compound, space group, system, theory, remark, result
W2MoSi6, C222, -, DFT (LDA), -, volume per atom 13.1 Å3/atom
Hf2Zr4Ni5Ru, I4mm, -, SevenNet-l3i5 (machine-learned potential), -, E_f -0.44 eV atom⁻¹
Ba4N3F, Pm-3m, -, SevenNet-0 (machine-learned potential), -, volume per atom 24.0 Å3/atom
Ge4SSeTe2, R3m, at 6 GPa, DFT-r2SCAN, -, "computed direct gap Eg,dir 0.270 eV"
AgBi3O6, P2/m, -, DFT (LDA), -, volume per atom 14.9 Å3/atom
LaIrPoO6, P312, -, MGGAC, doubtful, hole effective mass (harmonic mean over directions) 1.931 m0
ZrRu4Ga3, P4/mmm, -, MACE-MPA-0 (machine-learned potential), -, compression modulus 199 GPa
CaAu2GaGe, I4mm, -, r2SCAN+D3(BJ), -, E_f -0.53 eV atom⁻¹